Calculated properties

HSE run on Cd4MgS5 (I-4, tetragonal), aluminum substituting for magnesium (AlMg) finished: (+/0) CTL above the VBM = 2.54 eV, (+/0) CTL below the CBM = 0.04 eV
HSE run on ilmenite-type MnNiO3(0001) surface (R-3, rhombohedral), terminated by Ni over 3 O, from the bulk band edges finished: conduction band minimum below the vacuum level = 3.07 eV
r²SCAN run on open-framework Si (Si24), (001) surface, terminated by Si over Si and Si finished: surface formation energy = 1.11 J/m²; vs lab value: Si (Fd-3m): surface energy = 1.23 J/m² ({111} implied)
r2SCAN with HSE06 band edges run on TaHoO4 (C2/c, monoclinic), hydrogen interstitial (H_i), under the most favorable growth conditions for the defect finished: energy of defect formation with the Fermi level at the gap centre = 0.94 eV